Simulation summary

Task: estimate the r²SCAN+rVV10 result for CaZrIr2 (P4/mmm) (remark: doubtful: it includes the strain energy of another functional's geometry).
Answer: ΔEf -0.72 eV/atom

Task: estimate the hybrid DFT (HSE06) result for Hf3CN2 (P-3m1, #164) (remark: doubtful: it includes the strain energy of another functional's geometry).
Answer: ΔEf -1.58 eV/atom

Q: What does PET-MAD-S 1.6 (machine-learned potential) give for SrLa2S2F4 (I4/mmm, #139) ((001) in-plane biaxial strain of +0.5%)?
A: The strain energy is 0.406 meV/atom and the mean biaxial stress (tension positive) is 0.710 GPa.

Q: What does DFT (PBEsol) give for CsRbLu2O4 (P-6m2, #187)?
A: The C13 is 35.98 GPa, the C33 is 171.9 GPa, the C44 is 29.17 GPa, the Poisson's ratio (Hill) is 0.267, the longitudinal wave speed cL in a polycrystal is 4.497 km s⁻¹ and the transverse elastic wave velocity in the polycrystal is 2.537 km s⁻¹.

Task: estimate the hybrid DFT (HSE06) result for InGa3PSb3 (Pmm2, #25).
Answer: computed minimum direct energy gap 0.536 eV

Q: What does optPBE-vdW give for TiNb2AlC2 (P6_3/mmc, #194)?
A: The volume is 13.3 Å³/atom.

Task: estimate the vdW-DF-cx result for K4ZnSb2 (R-3m, #166) ((10-10) in-plane biaxial strain of -2%).
Answer: strain energy 3.622 meV/atom and mean biaxial stress (tension positive) -0.686 GPa

Task: estimate the DFT (r2SCAN) result for Ti3Ge5As (C2, #5) (remark: without LO-TO splitting).
Answer: highest Γ-point phonon frequency 279 cm^-1

Task: estimate the DFT (PBEsol) result for RuAg3 (P-6m2) (remark: doubtful).
Answer: net spin moment 0.15 μB/atom

Q: What does DFT (PBEsol) give for Lu5C (R-3m, #166) (remark: without LO-TO splitting)?
A: The highest Γ-point phonon frequency is 436 cm^-1.

Task: estimate the DFT (r2SCAN) result for TaRhCo (P6_3/mmc, #194) ((0001) in-plane biaxial strain of +1.5%).
Answer: lowest q = 0 optical phonon frequency ν_opt (minus sign if imaginary) 72.99 cm^-1

Q: What does hybrid DFT (HSE06) give for Zn3MoO6 (R3)?
A: The computed electronic band gap is 3.23 eV.

Task: estimate the DFT (r2SCAN) result for Sc2AsTe (P6_3/mmc, #194) ((0001) in-plane biaxial strain of -3%) (remark: without LO-TO splitting).
Answer: highest Γ-point phonon frequency 276 cm^-1

Task: estimate the DFT (r2SCAN) result for ZrMo5 (P4/mmm, #123).
Answer: bulk modulus 222 GPa

Task: estimate the DFT (PBEsol) result for Rb3Al2GaBi3H3 (R3, #146) (+3% uniaxial strain parallel to [1-100]).
Answer: lowest q = 0 optical phonon frequency ν_opt (minus sign if imaginary) 45.97 cm^-1

Q: What does hybrid DFT (HSE06) give for IrCo7 (Fm-3m)?
A: The mean density of states in a window of roughly ±0.2 eV centred on EF is 0.213 states/eV per atom, the spin polarization P close to the Fermi level is -37.25 %, the Hill-averaged shear modulus GH is 96.33 GPa, the E_VRH is 242.3 GPa, the C11 is 234.2 GPa and the C12 is 132.7 GPa.

Task: estimate the r²SCAN+D3(BJ) result for In2Ge2O7 (C2/m, #12) (lattice parameters set to Y2Ge2O7 values) (remark: without LO-TO splitting).
Answer: highest Γ-point phonon frequency 959 cm^-1

Task: estimate the hybrid DFT (HSE06) result for ordered Mg0.75Cd0.25Se (P-4m2, #115).
Answer: computed electronic band gap 2.90 eV

Task: estimate the DD-RSH-CAM+SOC result for tetragonal YNbO4 (I41/a) (+1.5% uniaxial strain along [001]).
Answer: computed electronic band gap 6.80 eV
Measurements on unstrained YNbO4 (C2/c) find an optical gap of 4.3 eV (luminescence excitation spectrum).

Task: estimate the DFT-LDA result for Te4As3PI4 (P3m1, #156).
Answer: volume 29.3 Å³/atom

Q: What does PET-OMat-S (machine-learned potential) give for B4 MgSe ((11-20) in-plane biaxial strain of +1.5%)?
A: The strain energy is 2.568 meV/atom and the mean biaxial stress (tension positive) is 1.027 GPa.

Q: What does DFT (PBEsol) give for CaPN (P2_1/m, #11)?
A: The Hill-averaged shear modulus GH is 43.51 GPa, the E_VRH is 109.8 GPa, the Poisson's ratio (Hill) is 0.262, the longitudinal wave speed cL in a polycrystal is 6.825 km s⁻¹, the transverse elastic wave velocity in the polycrystal is 3.877 km s⁻¹ and the Debye temperature ΘD from the average sound velocity is 506.5 K.

Task: estimate the DFT (PBEsol) result for Rb2InGaH4 (Amm2, #38).
Answer: volume 21.2 Å³/atom

Task: estimate the hybrid DFT (HSE06) result for Y4SbAs3 (Pm-3m) (remark: doubtful: it includes the strain energy of another functional's geometry).
Answer: mixing enthalpy with respect to Fm-3m YSb and Fm-3m YAs 47.67 meV/atom